1. MgO (space group Fm-3m), Os on Mg's site, charge +2, spin 1, about D4h symmetry, nucleus: Mg with 6 O at 2.04 to 2.17 Å, 3.04 Å from the atom with the most spin, mean of 8 alike: r2SCAN on HSE06 geometries C<sub>Q</sub>(²⁵Mg) -2.56 MHz, Voronoi spin population of the atom 0.003 electrons